First-principles data

crystal	symmetry	case	method	remark	result
NaMoSO	R3m	+2% biaxial strain in the (0001) plane, other dimensions held	r2SCAN	-	density of electronic states g(E) within roughly 0.2 eV on either side of the Fermi level 0.425 states/eV per atom; average band velocity magnitude at E_F 4.506 10⁵ m/s; energy difference ΔE with respect to the unstrained lattice 8.468 meV atom⁻¹; avg. in-plane stress (+ = tension) 4.713 GPa
cubic perovskite SrNbO3	-	-1% uniaxial strain along [110]	r2SCAN	-	density of electronic states g(E) within roughly 0.2 eV on either side of the Fermi level 0.247 states/eV per atom
PbGeSeS3	P1	on the lattice of SnGeSeS3	PBE	doubtful	m_e* 0.29 m₀
In3P2As	Imm2	-	PET-OMat-S+D3(BJ) (machine-learned potential)	without LO-TO splitting	top zone-centre optical mode 324 cm^-1